First-principles data

Q: What does GGA-PBEsol give for La2FeGe4 [Amm2]?
A: The bulk elastic modulus is 78 GPa.

Task: estimate the HSE06+D3(BJ) result for Sc substituting for Zr in Zr2Sn2PtS10 [P-3m1] (1 in 6) (remark: doubtful: it includes the strain energy of another functional's geometry).
Answer: substitution energy 0.57 eV

Task: estimate the GGA-PBEsol result for FrCuO [Cmcm].
Answer: harmonic mean of the directional hole effective masses 0.774 m0, G_H 6.66 GPa, polycrystalline Young's modulus (Hill) 18.15 GPa, polycrystalline Poisson's ratio ν (Hill average) 0.362 and polycrystalline P-wave velocity 2.201 km/s

Task: estimate the PET-OMAD-S+D3(BJ) (machine-learned potential) result for Al3BNP3 [Cm].
Answer: bulk elastic modulus 109 GPa

Q: What does r2SCAN50+SOC give for Tl2CdTiO4 [I-4]?
A: The calculated E_g is 5.31 eV.

Q: What does OFR2 give for S substituting for N (next to 2 Hf and 4 Zr) in Hf2Zr2N3 [P-1] (1 in 12)?
A: The DOS near E_F (about ±0.4 eV) is 0.395 states/eV per atom.

Task: estimate the HSE result for the SnZnGe2O6 (001) surface [C2/c] (10.6-Å-thick slab).
Answer: calculated E_g^dir 3.602 eV

Q: What does PET-OMat-S (machine-learned potential) give for Mg5NiZn4 [P4/mmm]?
A: The volume per atom is 17.1 A^3/atom.

Task: estimate the HISS result for the TiTa2Se4 (110) surface [C2/m] (13.1-Å-thick slab) (remark: doubtful).
Answer: electron affinity 4.07 eV

Task: estimate the GGA-PBEsol result for the WMo4Si3 (101) surface [I4/mcm] (6.6-Å-thick slab).
Answer: work function Φ 4.49 eV

Q: What does PET-OMAD-S (machine-learned potential) give for neutral Vac(Pt) (9-fold site) in Pt2GeSi2 [P-1] (30-atom cell, chemical potentials of the pure elements)?
A: The ΔE_f is 2.45 eV.

Task: estimate the LDA (VWN) result for Ti2Te3 [C2/m].
Answer: DOS near E_F (about ±0.2 eV) 0.892 states/eV per atom